{"formula": "Sr2CaSb2", "sg": "P-3m1", "xc": "r2SCAN0", "theoretical electronic band gap [eV]": 1.68}
{"formula": "B4AlSb3As2", "sg": "Imm2", "case": "+2.25% uniaxial strain along [001]", "xc": "PET-MAD-S 1.6 (machine-learned potential)", "remark": "without LO-TO splitting", "highest optical phonon frequency at Γ [cm^-1]": 625}
{"formula": "Co2ZrSi2", "sg": "Fmmm", "xc": "GGA-PBEsol", "volume per atom [Å^3/atom]": 13.1}
{"formula": "Al3P2N", "sg": "I-4m2", "xc": "LDA", "theoretical minimum direct band gap [eV]": 0.854}
{"formula": "Sn7Ge4Si", "sg": "P3m1", "case": "(0001) in-plane biaxial strain of +1.6%", "xc": "WC", "DOS near EF (about ±0.4 eV) [states/eV per atom]": 0.123}
{"formula": "Hf2N", "sg": "R-3m", "xc": "PET-OMAD-S (machine-learned potential)", "bulk elastic modulus [GPa]": 176}
{"formula": "low-pressure magnesium boronitride", "case": "(10-10) in-plane biaxial strain of +0.8%", "xc": "vdW-DF2", "theoretical minimum direct band gap [eV]": 1.589}
{"formula": "Sc4HfTiIr6", "sg": "C2/m", "case": "+0.5% biaxial strain in the (100) plane", "xc": "GGA-PBEsol", "lowest zone-centre optic mode frequency (negative when imaginary) [cm^-1]": 61.50}
{"formula": "Hf2V2C3N", "sg": "Pmmm", "xc": "PET-OMat-S (machine-learned potential)", "lowest zone-centre optic mode frequency (negative when imaginary) [cm^-1]": 125.1}
{"formula": "Mo2TiSi2C5", "sg": "R3m", "case": "(0001) in-plane biaxial strain of -1%", "xc": "GGA-PBEsol", "volume per atom [Å^3/atom]": 11.5}
{"formula": "Cu3Ti", "sg": "I4/mmm", "case": "in the TiAl3 lattice", "xc": "r²SCAN", "DOS near EF (about ±0.2 eV) [states/eV per atom]": 0.741, "mean Fermi speed [10⁵ m/s]": 2.867, "near-EF spin polarization [%]": 38.72, "largest local magnetic moment (spin contribution) [μB]": 0.717}
{"formula": "Ag2CaGeS4", "sg": "I222", "case": "[100] axis strained by +1.5%, remaining dimensions unchanged", "xc": "SevenNet-0 (machine-learned potential)", "lowest zone-centre optic mode frequency (negative when imaginary) [cm^-1]": 47.65}
{"formula": "ordered In0.75Ga0.25Te0.25Se0.5S0.25", "sg": "Pm", "xc": "r²SCAN", "ΔHf [eV atom⁻¹]": -0.56}
{"formula": "In3PtLa", "sg": "I4mm", "xc": "GGA-PBEsol", "ρ0λ along c [10⁻¹⁶ Ω m²]": 21.37}
{"formula": "A15 AuV3", "sg": "Pm-3n", "case": "(001) in-plane biaxial strain of +2.4%", "xc": "r²SCAN", "remark": "doubtful: the average over energy may be far from the value at the Fermi level itself, and can even change the other way", "DOS near EF (about ±0.2 eV) [states/eV per atom]": 1.658}
{"formula": "Zn4CuIr2", "sg": "Cmmm", "xc": "r2SCAN+SOC", "volume per atom [Å^3/atom]": 14.5}